DFT results

Formula	Space group	System	Method	Mean radial shift ⟨Δr⟩ of the defect's first neighbours (negative if inward) [Å]	max. displacement of host atoms [Å]
BaSrTi2O6	R3m	neutral Ti vacancy (site 2 of 2), 30-atom cell	PBE	0.232	0.467